Simulation summary

Crystal, System, Functional, Remark, ΔEB(Ga 2p) with respect to the pristine-film Ga average [eV]
amorphous form of InGaZnO4, "Ga atom (neighbours O at 1.79, 1.83 and 1.88 Å; H at 1.64 Å; nearest metal Ga at 2.94 Å; 1.64 Å from the defect) at an O vacancy holding one H (charge -1; as H on metal; the missing O was bonded to 1 In, 2 Ga and 1 Zn; nearest metals Zn at 1.8 Å, Ga at 2.2 Å, Ga at 2.4 Å, In at 2.5 Å and Ga at 2.9 Å)", LAK ΔSCF on r2SCAN geometries, "not checked against measurements; a learned potential made the glass; it may ionize in a larger cell; metals trap two of the electrons, and in HSE06 such forms are almost never as stable as charge +1; includes a lasting rearrangement of the glass; without the cell's charged background, about 0.2 eV higher per unit of positive charge", -0.03